Calculated properties

crystal & symmetry & case & method & remark & result \\
\hline
Ge(100)-2×1 with the dangling bond of every dimer atom saturated by one F & - & etch step (*Ge)2GeF2 + Br2(g) → (*Ge)GeBrF2 + *GeBr (Br2 breaking the Ge-Ge back bond; once the site has reacted with 1 F2), 1.28 nm² cell & r2SCAN+rVV10 & - & shorter formed Ge–Br bond length, final state 2.34 angstrom; newly formed Ge-Br bond distance in the relaxed product, longer of two 2.42 angstrom \\
bare AlN(10-10) & - & surface Al atom (bonded to 3 N, and to N of the adsorbate; 0.1 Å below the adsorbate-free surface's top heavy atom; one of 2 alike) beside intact adsorbed N2H4, coverage 1.08 per nm² & r2SCAN on r2SCAN+rVV10 geometries & - & ground-state q$_{Bader}$(Al) 2.39 e; Al Bader charge (core-hole state, incl. hole charge) 2.65 e \\
alpha-Al$_2$O$_3$ & R-3c & Pd$_{Al}$ defect, charge -2, spin 1/2, about C1 symmetry, nucleus: O with 3 Al at 1.78 to 1.88 Å and 1 Pd at 2.41 Å, 2.41 Å from the atom with the most spin & r2SCAN on HSE06 geometries & in a test radical the isotropic part was over 25% off the all-electron value & isotropic hyperfine interaction with the oxygen-17 nucleus -12.9 MHz; ¹⁷O anisotropic HFCC A$_{aniso}$ (A∥ = A$_{iso}$ + 2A_aniso) -4.02 MHz \\
isolated slab of 6 cation layers cleaved from bulk rutile TiO$_2$ (P42/mnm) along the (110) plane & - & 2×1 cell, bare, doped with 2 Y for Ti and 1 O vacancy per 38 Å² cell, dopants in the middle layers & r2SCAN+rVV10 & not checked against measurements & average effective coordination number of Y 6.65; mean distance from Y to its bonded neighbours 2.303 angstrom; average q$_{Bader}$(Y) 2.24 e; nearest-neighbor Y–Y distance 4.02 angstrom; smallest separation between yttrium and a vacant oxygen site 1.48 angstrom; mean change in the vectors of bonds distant from the dopant sites 0.02 angstrom \\
α-cristobalite SiO$_2$(101) at a single-silanol coverage of 4.9 groups/nm² & - & etch step (*O)3SiF + HF(g) → (*O)2SiF2 + *OH (HF breaking the Si-O back bond; biaxially strained by -2%), 1.57 nm² cell & rev-vdW-DF2//r2SCAN+rVV10 & r2SCAN+rVV10 missed its lab check on barriers; a lower path may exist & activation barrier relative to the adsorbed reactants 1.59 eV; ΔE‡ measured from the separated reactants 0.95 eV; backward activation energy E$_a$,b 0.75 eV \\
hydroxylated m-ZrO$_2$(-111) at a bridging OH coverage of 4.5 nm⁻² & - & O atom (bonded to C, and to Zr of the surface; one of 2 alike) of intact adsorbed CO2, coverage 0.75 per nm² & r2SCAN+rVV10 & a bond of the surface opens & d_O-C 1.24 angstrom; oxygen–zirconium bond distance to the surface 2.41 angstrom; vertical position with respect to the top non-H surface atom prior to adsorption 0.6 angstrom \\
4H-SiC & P63mc & vacancy of Si next to interstitial F, in its lowest form at each charge & HSE06 hybrid DFT & the spin is unsure; not checked against measurements & ΔV$_{rel}$ (q = -1, E$_F$ = E$_V$) 7.2 Å^3; relaxation volume at charge -1, Fermi level at the bottom of the conduction band 6.8 Å^3; dΔE_f/dε for (001) in-plane biaxial strain (positive in tension), q = -1, ε$_F$ = 0 at the VBM -177 meV/%; lowest slope of formation energy vs. tensile strain among defect orientations, uniaxial stress along [100], charge -1, Fermi level at the valence band maximum -85 meV/%; max. dE_f/dε over orientations (uniaxial stress ∥ [100], tensile ε > 0, q = -1, E$_F$ = E$_{VBM}$) -40 meV/% \\
pristine aluminum (111) substrate & - & surface Al atom (bonded to 7 Al, and to N of the adsorbate; 0.3 Å above the adsorbate-free surface's top heavy atom) beside intact adsorbed N2H4, coverage 0.91 per nm² & r2SCAN ΔSCF on r2SCAN+rVV10 geometries & its lab check passed, but had no case like this & Al 2p3/2 core-level binding energy relative to E$_F$ (calibrated against one experimental peak) 73.04 eV; binding energy offset of the aluminum 2p3/2 photoemission peak from the substrate's own peak 0.39 eV; Al 2p3/2 initial-state shift vs. the substrate line 0.36 eV; Al 2p3/2 final-state shift vs. the substrate line 0.03 eV \\
interstitial O near the interface of orthorhombic Hf0.5Zr0.5O2(100) on amorphous SiO2 & - & 0.1 Å into the orthorhombic Hf0.5Zr0.5O2 from interface 1, bonded to 2 Hf + 1 Zr at charge +1, bonded to 1 Hf + 1 Si + 1 Zr at charge -2, Fermi level at the VBM of orthorhombic Hf0.5Zr0.5O2, against O2 molecules & r2SCAN meta-GGA & one site in one model; the defect moves or rebonds away from this site; not checked against measurements & E$_{form}$(q = +1) -0.09 eV; E$_{form}$(q = 0) 0.88 eV; E$_{form}$(q = -1) 2.60 eV; E$_{form}$(q = -2) 3.41 eV \\
a single Ni adatom on bare wurtzite ZnO(10-10) & - & - & HSE06//r2SCAN+rVV10 & the same calculation in r2SCAN+rVV10 missed its lab check on barriers; the adatom is metastable, as it's lower once it enters or rearranges the surface & minimum activation energy for surface diffusion by hopping 0.221 eV; activation energy for surface diffusion by hopping, second-lowest-barrier direction 1.268 eV \\
amorphous In-Ga-Zn oxide (In:Ga:Zn = 2:1:3) & - & Ga atom (with a share of the trapped electrons; neighbours O at 1.83, 1.94 and 1.98 Å; nearest metal In at 2.70 Å; 3.02 Å from the defect) at an O vacancy holding one H (charge -1; as H on metal; the missing O was bonded to 2 In, 1 Ga and 1 Zn; nearest metals In at 2.0 Å, In at 2.2 Å, Zn at 2.5 Å, Ga at 3.0 Å and Zn at 3.1 Å) & HSE06 on r2SCAN geometries & such values missed their lab check; a learned potential made the glass; metals trap two of the electrons, and in HSE06 such forms are almost never as stable as charge +1 & quadrupole interaction constant C_Q of the ⁷¹Ga nucleus 26.4 MHz; EFG tensor asymmetry 0.83 \\
CH$_3$OH adsorbed on F-precovered Ru(0001) with 11.8 F atoms per nm² & - & 1.02 nm² cell & r2SCAN+rVV10//rev-vdW-DF2 & the same calculation in rev-vdW-DF2 missed its lab check on clean surfaces & adsorption energy, with more negative values meaning stronger binding -1.51 eV; adsorption energy difference from the bare surface (positive if weaker) -0.59 eV \\
gaseous MgCp(NHtBu) & - & name: (tert-butylamido)(cyclopentadienyl)magnesium & ωB97X-D3(BJ) & - & center-to-ligand Mg-C separation 2.313 angstrom; Mg–N separation 1.897 angstrom; Cp(centroid)–Mg–N angle 177 ° \\
tetragonal SrTiO3 & I4/mcm & Ni on Ti's site, charge -1, spin 1/2, about C1 symmetry, nucleus: Ti with 6 O at 1.89 to 2.04 Å, 3.89 Å from the atom with the most spin & DD-PBE0 on HSE06 geometries & not checked against measurements; some of the distortion may be the host's own; the sign means little, as η is near 1 & C$_Q$(⁴⁷Ti) 4.62 MHz \\
cubic InP & F-43m & substitutional Ge on the In site at the In core of a Lomer dislocation, Burgers vector 1/2⟨110⟩, line along ⟨110⟩, glide plane (001), core structure: 5/7 ring, one defect per 16.7 Å of line & r2SCAN meta-GGA & this method missed its lab check in Si; includes the potential of a charged line, which depends on the cell; the crystal between the cell's cores is strongly sheared & defect–dislocation interaction energy at defect charge q = +1, with attraction counted as positive 1.25 eV \\
gas-phase dissociation Zr(OMe)4(OMe2) → Zr(OMe)3(OMe2) + OCH3 & - & - & r2SCAN-D4//ωB97X-D3(BJ) & not checked against measurements & bond dissociation energy (BDE) at 0 K 4.61 eV \\
the reaction Zr(cyclo[C(CH3)CHCCHCH])* → Zr* + cyclo[C(CH3)CHCCHCH]* on Al-terminated D023-ZrAl3(110) & - & - & harmonic transition-state theory on optB88-vdW//rev-vdW-DF2 & the same calculation in rev-vdW-DF2 missed its lab check on barriers & log10 of the rate constant of the forward reaction in s⁻¹ at 200 °C -10.8; log10 of the rate constant of the forward reaction in s⁻¹ at 300 °C -6.6; log10 of the rate constant of the forward reaction in s⁻¹ at 400 °C -3.6; common logarithm of the rate constant of the back reaction in s⁻¹ per site, at 300 °C and unit coverages 6.5 \\
HCOOH on CH$_2$CHCH$_2$-precovered Ir(111) (2.9 CH$_2$CHCH$_2$/nm²) & - & 1.03 nm² cell & optB88-vdW//rev-vdW-DF2 & the same calculation in rev-vdW-DF2 missed its lab check on clean surfaces & adsorption energy, with more negative values meaning stronger binding -0.68 eV; adsorption energy difference from the bare surface (positive if weaker) 0.07 eV \\
an extra Ga atom in amorphous LaAlO3 & - & charge +2, Fermi level at mid-gap, mean over cells' lowest sites & PBEsol on r2SCAN geometries & not checked against measurements; a learned potential made the glass; the glass settled further in some cells & dissolution energy relative to bulk Ga 0.88 eV; E$_{sol}$ (ref. free Ga atom) -2.19 eV \\
the reaction CCHCHC* → CHCHC* + C* on Pt(111) & - & - & harmonic transition-state theory on r2SCAN+rVV10//rev-vdW-DF2 & the same calculation in rev-vdW-DF2 missed its lab check on barriers & log10 of the rate constant of the forward reaction in s⁻¹ at 200 °C -6.2; log10 of the rate constant of the forward reaction in s⁻¹ at 300 °C -2.8; log10 of the rate constant of the forward reaction in s⁻¹ at 400 °C -0.4; common logarithm of the rate constant of the back reaction in s⁻¹ per site, at 300 °C and unit coverages -0.5 \\
interstitial-type N defect near the boundary of non-crystalline Al$_2$O$_3$ on non-crystalline InGaZnO$_4$ & - & 1.1 Å into the amorphous InGaZnO4 from interface 1, bonded to 1 Ga + 2 O at charge +3, bonded to 1 Al + 1 Ga + 1 O + 1 Zn at charge -1 & HSE06 hybrid DFT & one site in one model; a metastable level; the glass itself may hold the carrier; a lower electronic state wasn't relaxed; this method missed its lab check & (+2/+1) charge transition level above the VBM of amorphous InGaZnO$_4$ 1.83 eV; (+2/+1) charge transition level below the CBM of amorphous InGaZnO$_4$ 0.80 eV; (+2/+1) charge transition level above the VBM of amorphous Al$_2$O$_3$ 1.43 eV; (+2/+1) charge transition level below the CBM of amorphous Al$_2$O$_3$ 4.01 eV \\
(-111) face of monoclinic-phase HfO$_2$ hydroxylated to 2.3 terminal and 2.3 bridging OH nm⁻² with 2.3 coadsorbed H$_2$O nm⁻² & - & C atom (bonded to 3 H and O) of intact adsorbed MeOH, coverage 0.76 per nm² & r2SCAN ΔSCF on r2SCAN+rVV10 geometries & its lab check passed, but had no case like this & C 1s binding energy (referenced to the vacuum level of the adsorbate-free surface, calibrated to one measured line) 292.02 eV \\
x = 1.5 composition of a-SiOₓ modeled by Si$_{44}$O$_{66}$ & - & reaction Si-O + H2 → Si-H + H-O of one molecule with one Si-O bond, at one 1.65 Å bond picked for a low product, with the attacked Si bonded to 2 O and 2 Si, and the leaving O to 2 Si at an angle of 153° to the bond & r2SCAN+rVV10 & the glass is a bond-switching model & computed supercell bandgap at the Γ point prior to insertion of the molecule 3.04 eV; computed supercell band gap at Γ with the unreacted molecule nearby 3.03 eV; computed Γ-point band gap of the cell at the transition state 2.69 eV; computed zone-centre energy gap of the cell at the product geometry 3.10 eV \\
unpassivated a-InGaZnO$_4$ & - & one impact of a neutral 15 eV Ar atom, incident along the normal, aimed at a point 0.1 Å from the highest In atom, on a line that passes 1.69 Å from O at the top and 0.10 Å from In 1.2 Å below the top, slab at 0 K, depths below the host's highest atom, negative above it & r2SCAN molecular dynamics & one trajectory, not a mean; a learned potential made the glass & distance from the impinging particle to its closest neighbor after 54.1 fs of simulation time 2.50 angstrom; distance from the impinging particle to its closest neighbor after 66.8 fs of simulation time 2.89 angstrom; distance from the impinging particle to its closest neighbor after 79.3 fs of simulation time 3.63 angstrom \\